Calculated properties

GaCo2La2C in Immm, no. 71 | r2SCAN | bulk modulus 89 GPa
AgTl2RbBr4 in Cmcm, no. 63 | r2SCAN+rVV10 | volume 34.8 Å³ per atom
Pu2CeO6 in P-3m1, no. 164 | r2SCAN+U | net moment 0.00 μB per atom
InSc3O in Pm-3m, no. 221 | r2SCAN | permittivity at 633 nm (ε1) 4.0 | permittivity at 633 nm (ε2) 16